Compound & Space group & System & Functional & Separation of the Weyl points nearest the Fermi level by r2SCAN [Å⁻¹] \\
\hline
tetragonal Cu2NiFeS4 & P-42m & spins: c & r2SCAN with spin-orbit coupling & 0.00 \\